DFT results

When a Zn atom (neighbours O at 1.83, 1.86 and 2.00 Å; nearest metal Ga at 3.02 Å; 4.0 Å from the defect) at an O vacancy (charge +1; the missing O was bonded to 1 Ga and 2 Zn; nearest metals Ga at 1.6 Å, Zn at 2.0 Å, Zn at 2.4 Å, Ga at 2.7 Å and Ga at 2.7 Å) in a-InGaZnO4 cooled at a rate of 270 × 10¹² K/s is calculated with LAK on r2SCAN geometries (remark: a learned potential made the glass; this form is never the stable one in HSE06), the s-like net spin within the atom's PAW radius is 0.005 electrons, the p-projected spin density integrated over the atomic PAW sphere is 0.002 electrons and the l = 2 spin population in the atom's PAW augmentation sphere is 0.000 electrons.